DD-PBE0 on HSE06 geometries run on B1 MgO, Pd dopant on a Mg site, charge 0, spin 1, about Oh symmetry, nucleus: Mg with 6 O at 2.04 to 2.11 Å, 4.24 Å from the atom with the most spin, mean of 6 alike (remark: the isotropic part lacks core polarization) finished: isotropic part of the ²⁵Mg hyperfine tensor = -1.61 MHz, axial component b of the ²⁵Mg hyperfine tensor (A∥ = A_iso + 2b) = -0.23 MHz